## Cu2GaBS4 [I-4, #82], conduction-band electrons
r²SCAN+SOC results
thermopower at 600 K for a doping level of 1e+18 cm⁻³: -622 μV K⁻¹
thermopower at 600 K for a doping level of 1e+19 cm⁻³: -425 μV K⁻¹
thermopower at 600 K for a doping level of 1e+20 cm⁻³: -240 μV K⁻¹
thermopower at 600 K for a doping level of 1e+21 cm⁻³: -105 μV K⁻¹

## SrZn(CO3)2 [R-3], holes
r²SCAN+SOC results
thermopower at 600 K for a doping level of 1e+18 cm⁻³: 819 μV K⁻¹
thermopower at 600 K for a doping level of 1e+19 cm⁻³: 620 μV K⁻¹
thermopower at 600 K for a doping level of 1e+20 cm⁻³: 422 μV K⁻¹
thermopower at 600 K for a doping level of 1e+21 cm⁻³: 227 μV K⁻¹